Computed values

According to r2SCAN meta-GGA, an O atom (bonded to 1 In and 3 Zn; 3.35 Å from the defect) at interstitial H (charge +1; as a hydroxyl; nearest metals Ga at 2.3 Å, Zn at 2.5 Å, In at 2.6 Å, Ga at 2.8 Å and Zn at 3.4 Å) in amorphous InGaZnO4 of low density (5.24 g/cm³) (remark: such values missed their lab check; a learned potential made the glass; includes a lasting rearrangement of the glass) has a ¹⁷O QCC (C_Q) of -3.58 MHz and a quadrupolar asymmetry parameter η_Q of 0.35.